Computed values

Compound & System & Method & Remark & Core-level Rh 3d5/2 binding energy (from the Fermi level, calibrated to one measured line) [eV] & Core-level Rh 3d5/2 binding-energy shift (relative to the substrate's own line) [eV] & Initial-state part of the Rh 3d5/2 shift (relative to the substrate's own line) [eV] & Final-state (screening) part of the Rh 3d5/2 shift (relative to the substrate's own line) [eV] \\
\hline
bare Rh(111) surface & surface Rh atom (bonded to 9 Rh, and to Ta of the adsorbate; level with the adsorbate-free surface's top heavy atom) beside intact adsorbed TaF5, coverage = 1.01/nm2 & r2SCAN ΔSCF on r2SCAN+rVV10 geometries & its lab check passed, but had no case like this & 306.85 & -0.37 & -0.63 & 0.26 \\